Calculated properties

MoReTe4 in Pm, monoclinic
functional: DFT (PBE)
DOS near E_F (about ±0.4 eV): 0.484 states/eV per atom

WReS3Se in P3m1
functional: PBE+D3(BJ)
DOS near E_F (about ±0.4 eV): 0.447 states/eV per atom
near-E_F spin polarization: 10.63 %
maximum atom-resolved spin moment: 0.448 μB